Calculated properties

Within r2SCAN, the rubidium mercury gallium fluoride RbHgGaF6 (No. 149) is found to have an electron mass (in the ab plane) of 0.71 m_e and an electron mass (along c) of 1.1 m_e.
Within r²SCAN+rVV10, CuGdSeSrTe2 (No. 63) is found to have an electron mass (along a) of 0.29 m_e, an electron mass (along b) of 0.76 m_e and an electron mass (along c) of 1.4 m_e.